First-principles data

When a shorted capacitor of polar (Pca21) Hf0.5Zr0.5O2 (001) between Mo(110) electrodes (8 cation planes thick, ordered alloy, bcc Mo strained to fit the film, abrupt single-domain model, polarization counted from cubic fluorite, with Al in place of the metal of the electrode's first plane at its top interface, at the top electrode) is calculated with TASK on r2SCAN+rVV10 geometries (remark: the same calculation in r2SCAN+rVV10 missed its lab check; an electrode reconstructed; includes any change in the interface's bonding), the change in the electron barrier on polarization switching (pointing away from the electrode minus toward it) is 0.90 eV.
When a shorted capacitor of polar (Pca21) Hf0.5Zr0.5O2 (001) between N-ended TiN(111) electrodes (8 cation planes thick, ordered alloy, rock-salt TiN strained to fit the film, abrupt single-domain model, polarization counted from cubic fluorite, with 1 O removed for each outermost cation at its top interface, at the top electrode) is calculated with PBEsol with a finer k-mesh on r2SCAN+rVV10 geometries (remark: the same calculation in r2SCAN+rVV10 missed its lab check; an electrode reconstructed; includes any change in the interface's bonding), the change in the electron barrier on polarization switching (pointing away from the electrode minus toward it) is 1.53 eV.
We ran r2SCAN+rVV10 on a shorted capacitor of polar (Pca21) Hf0.5Zr0.5O2 (111) between Pt(111) electrodes (6 cation planes thick, ordered alloy, fcc Pt strained to fit the film, abrupt single-domain model, polarization counted from cubic fluorite, with 1/2 O added for each outermost cation at its top interface, at the top electrode) (remark: this method missed its lab check; an electrode reconstructed; includes any change in the interface's bonding) and found that its change in the electron barrier on polarization switching (pointing away from the electrode minus toward it) is -0.39 eV and its effective screening length is -0.050 Å.
We ran r2SCAN+rVV10 on (0001)-oriented wurtzite Al$_{0.67}$Sc$_{0.33}$N between short-circuited titanium-terminated TiN(111) electrodes (8 cation planes thick, ordered alloy with zigzag chains of the rarer cation, rock-salt TiN strained to fit the film, single domain, with Y in place of all the outermost cations at its top interface, at the top electrode) (remark: this method missed its lab check; the electrode is strained by up to 5.6%; an interface reacted; carriers spilled into the film in r2SCAN+rVV10, so barriers and fields reflect a pinned band edge, not the interface; includes any change in the interface's bonding) and found that its change in the electron barrier on polarization switching (pointing away from the electrode minus toward it) is -1.80 eV and its effective screening length is -0.068 Å.
We ran PBEsol with a finer k-mesh on r2SCAN+rVV10 geometries on a shorted capacitor of polar (Pca21) Hf0.5Zr0.5O2 (001) between W(110) electrodes (8 cation planes thick, ordered alloy, bcc W strained to fit the film, abrupt single-domain model, polarization counted from cubic fluorite, with 1/2 O removed and 1/2 N added for each outermost cation at its top interface, at the top electrode) (remark: the same calculation in r2SCAN+rVV10 missed its lab check; includes any change in the interface's bonding) and found that its change in the electron barrier on polarization switching (pointing away from the electrode minus toward it) is 0.29 eV.
When a shorted capacitor of wurtzite Al0.67Sc0.33N (0001) on Pt(111) and under W-ended WN(0001) (8 cation planes thick, ordered alloy with zigzag chains of the rarer cation, fcc Pt and NiAs-type WN strained to fit the film, abrupt single-domain model, at the bottom electrode) is calculated with TASK on r2SCAN+rVV10 geometries (remark: the same calculation in r2SCAN+rVV10 missed its lab check; includes any change in the interface's bonding), the change in the electron barrier on polarization switching (pointing away from the electrode minus toward it) is -0.43 eV.
When a RuAl(110)/Pca2_1-Hf$_{0.5}$Zr$_{0.5}$O$_{2}$(001)/RuAl(110) heterostructure under short-circuit boundary conditions (8 cation planes thick, ordered alloy, CsCl-type RuAl strained to fit the film, abrupt single-domain model, polarization counted from cubic fluorite, with 1 O removed for each outermost cation at its top interface, at the bottom electrode) is calculated with RPBE on r2SCAN+rVV10 geometries (remark: the same calculation in r2SCAN+rVV10 missed its lab check; a band edge may be pinned at the Fermi level; includes any change in the interface's bonding), the change in the electron barrier on polarization switching (pointing away from the electrode minus toward it) is -0.35 eV.
When a shorted capacitor of wurtzite Zn0.67Mg0.33O (0001) between Re(0001) electrodes (8 cation planes thick, ordered alloy with zigzag chains of the rarer cation, hcp Re strained to fit the film, single domain) is calculated with r2SCAN+rVV10 (remark: this method missed its lab check; an interface reacted; a band edge is near the Fermi level in r2SCAN+rVV10, so carriers may spill into the film; includes any change in the interface's bonding), the change in the electron barrier on polarization switching (pointing away from the electrode minus toward it) is -0.89 eV and the effective screening length is -0.046 Å.